Simulation summary

formula	space group	system	method	remark	result
Ag3Cu2NiSn2 intermetallic	Pmm2	(001) plane strained biaxially by -2.25%, remaining dimensions unchanged	MACE-MPA-0 (machine-learned potential)	-	strain energy 11.52 meV atom⁻¹; average of the two in-plane principal stresses (tension taken as positive) -5.275 GPa
Ge3Si	C2/m	(100) plane strained biaxially by +1.6%	GFN1-xTB (tight binding)	-	strain energy 5.338 meV atom⁻¹; average of the two in-plane principal stresses (tension taken as positive) 2.193 GPa
Sn6SSe3Te2	C2/m	(001) plane strained biaxially by -2.4%	DFT (r2SCAN)	-	strain energy 9.335 meV atom⁻¹; average of the two in-plane principal stresses (tension taken as positive) -2.181 GPa
Zn2SnGeO6	R3	+1% biaxial strain in the (0001) plane	PET-OMAD-S (machine-learned potential)	-	strain energy 2.473 meV atom⁻¹; average of the two in-plane principal stresses (tension taken as positive) 3.744 GPa
HfSnC2 (hafnium tin carbide)	Cm	shear strain of +3% between the [010] and [001] directions	DFT-PBE	-	strain energy 3.138 meV atom⁻¹; shear stress 2.065 GPa
Tl4PbTe3	I4/mcm	+0.75% biaxial strain in the (001) plane	DFT-PBEsol	-	strain energy 0.430 meV atom⁻¹; average of the two in-plane principal stresses (tension taken as positive) 0.471 GPa
Cs2Pb2Br3Cl3	R-3m	(0001) plane strained biaxially by -1%	DFT-PBEsol	-	strain energy 0.605 meV atom⁻¹; average of the two in-plane principal stresses (tension taken as positive) -0.217 GPa
ZrTi2GeO8	Cm	shear strain of +4.5% between the [100] and [010] directions	rigid-ion Morse (force field)	-	strain energy 3.920 meV atom⁻¹; shear stress 2.352 GPa
YAlO3 (yttrium aluminum oxide)	Imma	(001) plane strained biaxially by -1%	MACE-MPA-0 (machine-learned potential)	-	strain energy 2.306 meV atom⁻¹; average of the two in-plane principal stresses (tension taken as positive) -3.604 GPa
monoclinic Ga2O3	-	uniaxially strained by +3% along [010], zero transverse strain	DFT-PBE	-	strain energy 8.578 meV atom⁻¹; uniaxial stress σ (positive in tension) 8.502 GPa
zinc-blende BeSe	F-43m	shear strain of +3% between the [110] and [001] directions	PET-MAD-S 1.6 (machine-learned potential)	-	strain energy 3.565 meV atom⁻¹; shear stress 2.170 GPa
HgZn7Se4S4	Pm	(001) plane strained biaxially by +2%	PET-MAD-S 1.6 (machine-learned potential)	-	strain energy 6.763 meV atom⁻¹; average of the two in-plane principal stresses (tension taken as positive) 2.414 GPa
InGaAl2Se6 (indium gallium aluminum selenide)	Cm	(001) plane strained biaxially by +1.2%	DFT (r2SCAN)	-	strain energy 1.970 meV atom⁻¹; average of the two in-plane principal stresses (tension taken as positive) 0.968 GPa
ZnSe (zinc selenide)	P4/nmm	(001) plane strained biaxially by +3%, remaining dimensions unchanged	r2SCAN+D3(BJ)	-	strain energy 11.89 meV atom⁻¹; average of the two in-plane principal stresses (tension taken as positive) 2.668 GPa
W3Mo2	Fmmm	-2.4% biaxial strain in the (100) plane	PET-OMAD-S (machine-learned potential)	-	strain energy 25.94 meV atom⁻¹; average of the two in-plane principal stresses (tension taken as positive) -11.56 GPa
Ag2PbSnTe4 (silver lead tin telluride)	I-4	(001) plane strained biaxially by +0.8%	DFT-PBEsol	-	strain energy 0.358 meV atom⁻¹; average of the two in-plane principal stresses (tension taken as positive) 0.201 GPa
hexagonal-diamond Ge	P63/mmc	+3.6% biaxial strain in the (0001) plane	SevenNet-l3i5 (machine-learned potential)	-	strain energy 17.35 meV atom⁻¹; average of the two in-plane principal stresses (tension taken as positive) 3.040 GPa
GeTiO4	P-3m1	+2.25% uniaxial strain along [11-20]	MACE-MPA-0 (machine-learned potential)	-	strain energy 1.849 meV atom⁻¹; uniaxial stress σ (positive in tension) 1.147 GPa
Cs3KAg2Sb2 (cesium potassium silver antimonide)	Pm	(001) plane strained biaxially by +1.5%	PET-MAD-S 1.6 (machine-learned potential)	-	strain energy 0.951 meV atom⁻¹; average of the two in-plane principal stresses (tension taken as positive) 0.238 GPa
CdInAlO4 (cadmium indium aluminum oxide)	Imma	(001) plane strained biaxially by +4.5%, remaining dimensions unchanged	MACE-MPA-0 (machine-learned potential)	-	strain energy 42.15 meV atom⁻¹; average of the two in-plane principal stresses (tension taken as positive) 10.91 GPa
Co5Pd intermetallic	P-3m1	-2.4% axial strain in the [1-100] direction	EAM (force field)	-	strain energy 3.145 meV atom⁻¹; uniaxial stress σ (positive in tension) -3.468 GPa
ZrS2	-	sheet, +4.8% uniaxial strain in its plane, at right angles to a shortest lattice vector	DFT (LDA)	-	strain energy 20.56 meV atom⁻¹; uniaxial stress (tension positive) 3.572 N/m
SiS2-type BeBr2	-	-3% axial strain in the [001] direction	PET-MAD-S 1.6+D3(BJ) (machine-learned potential)	-	strain energy 4.132 meV atom⁻¹; uniaxial stress σ (positive in tension) -1.629 GPa
Fe2CoNi intermetallic	Pmm2	shear strain of +3.6% between the [001] and [010] directions	EAM (force field)	-	strain energy 0.399 meV atom⁻¹; shear stress 0.333 GPa
AlB3N4	Pm	-2% uniaxial strain along [100]	rev-vdW-DF2	-	strain energy 3.954 meV atom⁻¹; uniaxial stress σ (positive in tension) -7.810 GPa
InAlNSb	Cm	(010) plane strained biaxially by +2%, remaining dimensions unchanged	DFT-PBEsol	doubtful	strain energy 5.053 meV atom⁻¹
In3Al3PAs5	P3m1	(0001) plane strained biaxially by -3%	PET-OMAD-S (machine-learned potential)	-	strain energy 18.76 meV atom⁻¹; average of the two in-plane principal stresses (tension taken as positive) -4.157 GPa
Ti5SnN6 (titanium tin nitride)	C2/m	(001) plane strained biaxially by +3%	GFN1-xTB (tight binding)	-	strain energy 16.97 meV atom⁻¹; average of the two in-plane principal stresses (tension taken as positive) 8.451 GPa
MnFe2Ni9	P4/mmm	+0.5% biaxial strain in the (001) plane	MACE-MPA-0 (machine-learned potential)	-	strain energy 0.480 meV atom⁻¹; average of the two in-plane principal stresses (tension taken as positive) 1.351 GPa
HfTi3 intermetallic	P4/mmm	shear strain of +4.5% between the [110] and [001] directions	PET-OMAD-S (machine-learned potential)	-	strain energy 5.146 meV atom⁻¹; shear stress 2.072 GPa
Cs6OCl4	R-3c	(0001) plane strained biaxially by +2%	PET-OMat-S+D3(BJ) (machine-learned potential)	-	strain energy 2.195 meV atom⁻¹; average of the two in-plane principal stresses (tension taken as positive) 0.428 GPa
NaI	Fm-3m	-1.2% biaxial strain in the (001) plane	DFT (LDA)	-	strain energy 1.542 meV atom⁻¹; average of the two in-plane principal stresses (tension taken as positive) -0.692 GPa